Simulation summary

With optB88-vdW//rev-vdW-DF2, we obtain for an adlayer of tmeda on Al-terminated NiAl(100) (1.0 nm² cell, tmeda: tetramethylethylenediamine) (remark: not checked against measurements) a mean adsorption energy (per adsorbate, negative for favorable adsorption) at a surface density of 1.0 nm⁻² of -1.83 eV, a mean adsorption energy (per adsorbate, negative for favorable adsorption) at a surface density of 2.0 nm⁻² of -1.35 eV and a mean adsorption energy (per adsorbate, negative for favorable adsorption) at a surface density of 3.0 nm⁻² of -1.29 eV.
Calculations on MoO2 on Mo(321) (1.11 nm² cell) with r²SCAN+rVV10//rev-vdW-DF2 (remark: not checked against measurements; at best metastable in rev-vdW-DF2) yield a mean adsorption energy (per adsorbate, negative for favorable adsorption) at a surface density of 9.0 nm⁻² of -6.75 eV and a mean adsorption energy (per adsorbate, negative for favorable adsorption) at a surface density of 10.8 nm⁻² of -5.87 eV.
Calculations on an adlayer of cod on Al/Cu-terminated θ-CuAl2(101) (1.41 nm² cell, cod: 1,5-cyclooctadiene) with rev-vdW-DF2 (remark: not checked against measurements; the surface itself rearranges; a forced packing, past saturation) yield a mean adsorption energy (per adsorbate, negative for favorable adsorption) at a surface density of 5.0 nm⁻² of 1.78 eV.